With DFT-r2SCAN, we obtain for RhAgLi2F8 [Cmmm, No. 65] a valence-band separation Ev1 − Ev2 within the VBM spin channel of 0.02 eV.
With DFT-r2SCAN, we obtain for NbO2 [P-1, No. 2] a stiffness coefficient c24 of -2.1 GPa, a stiffness coefficient c25 of 6.7 GPa, a stiffness coefficient c26 of -36.4 GPa, a stiffness coefficient c34 of -8.7 GPa, a stiffness coefficient c35 of 6.5 GPa and a stiffness coefficient c36 of -31.1 GPa.
Calculations on Pt12Cu3Ga [P4/mmm] with DFT-r2SCAN yield a free-carrier plasma energy without interband screening of 4.97 eV, a minimum Drude plasma frequency over polarization directions of 4.76 eV, a −Re(ε)/Im(ε) at a wavelength of 633 nm of 0.76, an absorptance averaged over the solar spectrum in the opaque limit of 26 %, a luminous transmittance T_lum for a 10 nm thin film of 20 % and a spectral width of the hyperbolic regime of 0.00 eV.
With r2SCAN+U shifted to the HSE06 gap, we obtain for Ba2VO9P2 [C2/c, No. 15] a refractive index n (λ → ∞) of 1.69, an optical dielectric constant of 2.86, a real refractive index (589 nm) of 1.71, a birefringence Δn at long wavelengths of 0.063, a birefringence at a wavelength of 589 nm of 0.065 and a constringence of 52.
Calculations on WLiRbBr6 [C2/c, No. 15] with r2SCAN+U+rVV10 yield a valence-band separation Ev1 − Ev2 within the VBM spin channel of 0.02 eV.
With r2SCAN shifted to the HSE06 gap + spin-orbit coupling, we obtain for ZnBiBaF7 [P21/c, No. 14] a direct absorption onset at α = 1 μm⁻¹ of 5.87 eV, a calculated offset of the absorption onset above the band gap of 0.02 eV, a direct absorption onset at α = 10 μm⁻¹ of 5.88 eV, an α at 589 nm (direct transitions only) of 0.00 per μm and an ideal solar cell efficiency η (thickness L = 0.5 μm, direct absorption) of 0.0 %.
With r2SCAN+rVV10, we obtain for C7H7IO2 [P21, No. 4] a ratio of bulk to shear moduli (K/G) of 1.89, a longitudinal elastic wave velocity (vl) of 2.81 km/s, a shear-wave speed cs of 1.57 km/s, a Debye velocity of 1.74 km/s, a Debye temperature of 235 K and a minimum lattice thermal conductivity of 0.68 W/m·K.
Calculations on ScYLa2O [P4/mmm, No. 123] with r2SCAN+rVV10 yield a number of electrons in occupied 5d states per La atom of 2.4, a normalized first moment of the occupied La 5d projected density of states about EF of -1.06 eV, a number of electrons in occupied 4f states per La atom of 0.1, a normalized first moment of the occupied La 4f projected density of states about EF of -1.13 eV, a number of electrons in occupied 4d states per Y atom of 1.9 and a normalized first moment of the occupied Y 4d projected density of states about EF of -0.84 eV.
Calculations on Zr5MgSc2 [Amm2, No. 38] with DFT-r2SCAN yield a product of resistivity and electron mean free path along the least favourable axis of 26.0 ×10⁻¹⁶ Ω m² and a transport spin polarization of 4 %.
Calculations on TiPuBa2O6 [Fm-3m, No. 225] with r2SCAN+U yield a principal EFG component Vzz at the Ba site of 0.42 ×10²¹ V/m², an electric field gradient asymmetry η at the barium nucleus of 0.00, a magnitude of the Ba quadrupole coupling constant of 2.41 MHz, a highest pure quadrupole resonance frequency of barium of 1.20 MHz, a principal EFG component Vzz at the Ti site of 0.33 ×10²¹ V/m² and an electric field gradient asymmetry η at the titanium nucleus of 0.00.
Calculations on GaMgSr [P4/nmm, No. 129] with DFT-r2SCAN yield a number of electrons in occupied 4s states per Ga atom of 1.7, a normalized first moment of the occupied Ga 4s projected density of states about EF of -5.85 eV, a number of electrons in occupied 4p states per Ga atom of 3.5 and a normalized first moment of the occupied Ga 4p projected density of states about EF of -1.33 eV.
With DFT-r2SCAN, we obtain for Al6GaRu5 [Immm, No. 71] a real part of the dielectric constant at a wavelength of 633 nm of 2.2 and an imaginary part of the dielectric function at 633 nm of 22.
Calculations on rubidium carnallite (RbMgCl3·6H2O) with r2SCAN + spin-orbit coupling yield a hole-band spin splitting of 0.00 meV, a linear-in-k valence-band spin-splitting parameter of 0.00 eV Å, a magnitude of the conduction-band spin splitting of 0.00 meV and a linear spin-splitting coefficient of the conduction band of 0.00 eV Å.
Calculations on BaPtAsO6 [P312] with DFT-r2SCAN yield a magnitude of the spin contribution to the platinum magnetic moment in the presence of SOC of 0.28 μ_B and a net spin moment μS from a spin-orbit calculation of 0.93 μB per formula unit.
With DFT-r2SCAN, we obtain for Al3ZnCa3Ge2 [P-62m, No. 189] a R(450 nm) of 57 %, a R(550 nm) of 58 %, a R(633 nm) of 59 % and a R(650 nm) of 60 %.
With r2SCAN+rVV10, we obtain for PtTa2Se2S4 [C2/m, No. 12] an electronic density of states at the Fermi level N(EF) of 0.13 per eV per atom.
Calculations on C8H14N4OS [P-1] with r2SCAN+rVV10 yield a ratio of bulk to shear moduli (K/G) of 1.83, a longitudinal elastic wave velocity (vl) of 3.81 km/s, a shear-wave speed cs of 2.14 km/s, a Debye velocity of 2.38 km/s, a Debye temperature of 341 K and a minimum lattice thermal conductivity of 1.0 W/m·K.
With DFT-r2SCAN, we obtain for RhNb2Ti5 [Fmm2, No. 42] a dip position in the reflection spectrum of 400 nm and a reflectivity at the dip of 51 %.
Calculations on C6H3B3F9K3 [P-1, No. 2] with r2SCAN+rVV10 yield a me* (DOS) of 14 m_e, an effective density of states for electrons at T = 300 K of 1.3e+21 cm^-3, an energy separation to the next conduction band of 0.00 eV, a hole density-of-states effective mass of 19 m_e, an effective valence band density of states (300 K) of 2e+21 cm^-3 and a VB1–VB2 splitting of 0.02 eV.
With DFT-r2SCAN, we obtain for MnMo7 [R-3m, No. 166] a formation energy of 0.05 eV atom⁻¹.
Calculations on Sc3PN [Cmcm, No. 63] with DFT-r2SCAN yield a mean Bader effective charge QB of Sc of 1.47 e, a mean Bader effective charge QB of P of -2.16 e and a mean Bader effective charge QB of N of -2.04 e.
With r2SCAN shifted to the HSE06 gap + spin-orbit coupling, we obtain for InTlPo2 [I4/mcm, No. 140] an ordinary index no at 589 nm (E ⊥ c) of 3.59 and a n (E ∥ c, λ = 589 nm) of 3.96.
Calculations on TaHf2Sc3N6 [C2/m, No. 12] with DFT-r2SCAN yield an imaginary part of the dielectric constant due to interband transitions at 3 eV of 1.7 and an imaginary part of the dielectric constant due to interband transitions at 5 eV of 4.7.
Calculations on Ni3Mg2Si Laves phase with DFT-r2SCAN yield a stiffness coefficient c11 of 254 GPa, a stiffness coefficient c12 of 70.3 GPa, a stiffness coefficient c13 of 81.9 GPa, a stiffness coefficient c33 of 287 GPa, a stiffness coefficient c44 of 71.7 GPa and a stiffness coefficient c14 of 12.7 GPa.
With r2SCAN+rVV10, we obtain for YTl5Cl8 [C2, No. 5] an atomic volume of 29.4 A^3/atom.
With r2SCAN + spin-orbit coupling, we obtain for Al2Co15Ce2 [R-3m, No. 166] an orbital moment μL of Ce for spins parallel to the c axis of -0.260 μ_B and a Ce orbital moment for magnetization along the a axis of -0.250 μ_B.
Calculations on Ag2GeF8 [C2/m, No. 12] with r2SCAN+rVV10 yield a NN Ge–F separation of 1.79 Å and a NN Ag–F separation of 2.03 Å.
Calculations on CoFeGeSi [P21, No. 4] with DFT-r2SCAN yield a PDOS(EF) of iron 3d orbitals per eV per atom of Fe of 0.61, a PDOS(EF) of cobalt 3d orbitals per eV per atom of Co of 0.36, a PDOS(EF) of germanium 4s orbitals per eV per atom of Ge of 0.024, a PDOS(EF) of germanium 4p orbitals per eV per atom of Ge of 0.082 and a PDOS(EF) of silicon 3p orbitals per eV per atom of Si of 0.072.
With DFT-r2SCAN, we obtain for In4RhNiBa2 [Amm2, No. 38] a number of electrons in occupied 5s states per In atom of 1.3, a normalized first moment of the occupied In 5s projected density of states about EF of -5.57 eV, a number of electrons in occupied 5p states per In atom of 2.4 and a normalized first moment of the occupied In 5p projected density of states about EF of -2.47 eV.
Calculations on CuNi5Ti4 [P4/mmm, No. 123] with DFT-r2SCAN yield a plasma frequency of 4.02 eV, a vF,rms of 3.26 ×10⁵ m/s, a product of electrical resistivity ρ and carrier mean free path λ of 10.2 ×10⁻¹⁶ Ω m², a smallest principal plasma frequency of 2.43 eV, a maximum plasma energy ħω_p of 4.61 eV and a product of resistivity and electron mean free path along the most favourable axis of 7.69 ×10⁻¹⁶ Ω m².
With DFT-r2SCAN, we obtain for Ga4ZnCu3La2 [P-4m2, No. 115] a NN Cu–Ga separation of 2.45 Å, a NN Zn–Ga separation of 2.53 Å and a NN La–Ga separation of 3.24 Å.
With DFT-r2SCAN, we obtain for AuPd7P2 [I4/mmm, No. 139] a number of electrons in occupied 4d states per Pd atom of 9.2, a normalized first moment of the occupied Pd 4d projected density of states about EF of -3.27 eV, a number of electrons in occupied 5d states per Au atom of 9.7, a normalized first moment of the occupied Au 5d projected density of states about EF of -3.94 eV, a number of electrons in occupied 3p states per P atom of 3.4 and a normalized first moment of the occupied P 3p projected density of states about EF of -5.65 eV.